| Crystal | Space group | System | Theory | Remark | Surface energy γ [J m⁻²] |
|---|---|---|---|---|---|
| HfNi7As2 | I4/mmm | (100) surface, 7.4 Å film | r²SCAN-L | doubtful: it includes the strain energy of another functional's geometry | 1.58 |
| Ni₂CuAl₂(112̄0) surface | R3m | thickness t = 8.0 Å | LDA | doubtful: it includes the strain energy of another functional's geometry | 1.89 |
| InTaO₄(100) surface | Cmmm | thickness t = 13.5 Å | HISS | doubtful: it includes the strain energy of another functional's geometry | 2.31 |
| CrPd₄Au₄(100) surface | I4/mmm | thickness t = 8.4 Å | HSEsol | not the ground state; doubtful: it includes the strain energy of another functional's geometry | 1.60 |
| TiNbWAl | F-43m | (110) surface, 4.5 Å film | HSE06 | doubtful: it includes the strain energy of another functional's geometry | 2.42 |
| ScTiPd₂(110) surface | P4/mmm | thickness t = 8.9 Å | PBEsol | - | 1.46 |
| Ni₃B(100) surface | Cmcm | thickness t = 5.4 Å | HSE06 | doubtful: it includes the strain energy of another functional's geometry | 2.62 |
| Co₂PtCu₂(110) surface | Immm | thickness t = 4.2 Å | HSE06 | doubtful: it includes the strain energy of another functional's geometry | 1.28 |
| Sr₂AuSb(110) surface | Fm3̄m | thickness t = 11.0 Å | r2SCAN | - | 0.57 |
| α-USi₂(100) surface | - | thickness t = 7.7 Å | HSE06 | doubtful: it includes the strain energy of another functional's geometry | 1.60 |
| HfVO₄(010) surface | P2/c | thickness t = 15.3 Å | r²SCAN+D3(BJ)-ATM | doubtful: it includes the strain energy of another functional's geometry | 1.17 |
| BaCaZn | C2/m | (010) surface, 6.7 Å film | r2SCAN | - | 0.45 |
| TiTa₂WN₄(112̄0) surface | P3m1 | thickness t = 7.2 Å | HSE06 | doubtful: it includes the strain energy of another functional's geometry | 3.15 |
| Ta₅Mo₃(110) surface | P4/mmm | thickness t = 11.4 Å | EAM (force field) | - | 2.09 |
| CaLa₂Ni₄Ga₂(001) surface | C2/m | thickness t = 8.0 Å | r2SCAN | - | 1.03 |
| FeAl₆Ge₂(101̄0) surface | P6̄2m | thickness t = 17.5 Å | PBEsol | - | 0.90 |
| Ca₂Ni₃O₈(110) surface | C2/m | thickness t = 5.0 Å | PBEsol | - | 1.10 |
| Y₆AuAg₅(001) surface | P2/m | thickness t = 15.2 Å | HSE06 | doubtful: it includes the strain energy of another functional's geometry | 1.08 |
| Hf₂AgCu(110) surface | P4mm | thickness t = 9.4 Å | HSE06 | doubtful: it includes the strain energy of another functional's geometry | 1.82 |
| CaAg₃In(100) surface | I4mm | thickness t = 8.2 Å | N12 | doubtful: it includes the strain energy of another functional's geometry | 0.70 |
| Ba2PN3 | P-1 | (001) surface, 12.5 Å film | LDA | doubtful: it includes the strain energy of another functional's geometry | 1.09 |
| Hf₅N₄(100) surface | I4/m | thickness t = 10.6 Å | HSEsol | doubtful: it includes the strain energy of another functional's geometry | 2.42 |
| SrZn2Al5 | Immm | (010) surface, 7.3 Å film | r²SCAN+SOC | doubtful: it includes the strain energy of another functional's geometry | 0.90 |
| BaPd₂Ge(101̄0) surface | R3̄m | thickness t = 12.6 Å | PET-OMAD-S (machine-learned potential) | - | 1.01 |